Computed values

[RPBE] Ni-substituting S at the [001] symmetric tilt Σ5 (310) grain boundary in CsCl-type NiAl, one solute atom per 0.78 nm² (remark: not checked against measurements): Rice-Wang change in the work of separation per solute atom (negative if embrittling) (solute at its most stable site on either fracture surface) = -2.54 eV